monoclinic TiGeO4 [#14], (001) facet, 4.9 Å thin film by optB88-vdW (remark: doubtful: it includes the strain energy of another functional's geometry) => surface energy 1.21 J/m2
tetragonal YSc2InN4 [#119], (100) facet, 9.3 Å thin film by GGA-PBEsol => surface energy 1.05 J/m2
tetragonal YTiGe [#129], (100) facet, 10.0 Å thin film by GGA-PBEsol => surface energy 1.73 J/m2
tetragonal hafnium silicate [#141], (110) facet, 7.0 Å thin film by GGA-PBEsol => surface energy 1.37 J/m2
rhombohedral RhCo [#166], (11-20) facet, 7.9 Å thin film by GGA-PBE => surface energy 2.17 J/m2
TiNbC2 [P4/mmm], (110) surface, 11.0 Å film by WC (remark: doubtful: it includes the strain energy of another functional's geometry) => surface energy 1.69 J/m2
BaNCSCl [P21/m], (010) surface, 9.3 Å film by r²SCAN => surface energy 0.31 J/m2
tetragonal ordered Sr0.5Ca0.5 [#123], (110) facet, 11.5 Å thin film by AM05 => surface energy 0.42 J/m2
rhombohedral InBNP [#160], (11-20) facet, 6.8 Å thin film by GGA-PBEsol (remark: doubtful: it includes the strain energy of another functional's geometry) => surface energy 1.11 J/m2
B2 PdAl [#221], (110) facet, 10.9 Å thin film by GGA-PBE => surface energy 1.17 J/m2
monoclinic Sc3In2GaN6 [#12], (010) facet, 9.6 Å thin film by PET-OMat-S (machine-learned potential) => surface energy 1.73 J/m2
alpha-zirconium, (10-10) facet, 13.8 Å thin film by r²SCAN (remark: doubtful: it includes the strain energy of another functional's geometry) => surface energy 1.80 J/m2; vs experiment: Zr (α (hcp), P63/mmc): mean surface energy 1.9 J/m²
NaCl-type sodium bromide, (110) facet, 12.6 Å thin film by AM05 => surface energy 0.27 J/m2; vs experiment: NaBr (Fm-3m): surface energy 0.178 J/m² ((001) face, extrapolated to 0 K, cleavage or contact angle)
wurtzite gallium nitride, (10-10) facet, 5.5 Å thin film by WC => surface energy 1.70 J/m2
L10 NiCu, (110) facet, 14.2 Å thin film by EAM (force field) => surface energy 2.67 J/m2
cubic FeMn [#221], (110) facet, 5.9 Å thin film by MEAM (force field) => surface energy 1.86 J/m2
orthorhombic FeCoB2 [#31], (100) facet, 4.5 Å thin film by MACE-MPA-0 (machine-learned potential) => surface energy 2.74 J/m2
face-centered cubic silver, (111) facet, 12.0 Å thin film by GGA-PBE => surface energy 0.77 J/m2; vs experiment: Ag (Fm-3m): mean surface energy 1.1 J/m² (solid-vapour, at the melting point)
tetragonal Zr2CN [#123], (110) facet, 6.9 Å thin film by r²SCAN => surface energy 1.62 J/m2
MgZnO2 [P3m1], (11-20) surface, 8.2 Å film by SevenNet-0+D3(BJ) (machine-learned potential) => surface energy 1.46 J/m2
orthorhombic Mn2FeSn [#40], (100) facet, 4.2 Å thin film by DFT-LDA (remark: doubtful: it includes the strain energy of another functional's geometry) => surface energy 2.15 J/m2
α-cristobalite silica [#92], (001) facet, 8.8 Å thin film by r²SCAN (remark: doubtful: it includes the strain energy of another functional's geometry) => surface energy 2.20 J/m2; vs experiment: SiO2 (amorphous): mean surface energy 0.27 J/m² (surface enthalpy)
delta′-dititanium nitride [#141], (110) facet, 7.3 Å thin film by GGA-PBEsol => surface energy 3.03 J/m2
hcp cobalt, (0001) facet, 17.8 Å thin film by SevenNet-0 (machine-learned potential) => surface energy 1.82 J/m2; vs experiment: Co (β (HCP), P63/mmc): mean surface energy 2.1 J/m²
MoP [P63/mmc], (10-10) surface, 11.1 Å film by PW91 (remark: doubtful: it includes the strain energy of another functional's geometry) => surface energy 1.37 J/m2
rhombohedral Hg2AsI [#160], (11-20) facet, 9.0 Å thin film by GGA-PBEsol => surface energy 0.10 J/m2
trigonal ScInAlN3 [#156], (11-20) facet, 4.7 Å thin film by GGA-PBE (remark: doubtful: it includes the strain energy of another functional's geometry) => surface energy 2.29 J/m2
ThCr2Si2-type LaNi2As2, (101) facet, 7.6 Å thin film by PET-OMat-S (machine-learned potential) => surface energy 0.82 J/m2
rhombohedral ordered Cd0.5Hg0.5S0.5Se0.5 [#160], (11-20) facet, 4.2 Å thin film by PBE+D3 => surface energy 0.39 J/m2
rutile germanium dioxide [#136], (110) facet, 6.3 Å thin film by revPBE+D3(BJ) (remark: doubtful: it includes the strain energy of another functional's geometry) => surface energy 1.10 J/m2
B1 strontium telluride, (110) facet, 7.0 Å thin film by GGA-PBEsol => surface energy 0.68 J/m2
perovskite sodium zinc fluoride, (001) facet, 5.4 Å thin film by GGA-PBEsol => surface energy 0.47 J/m2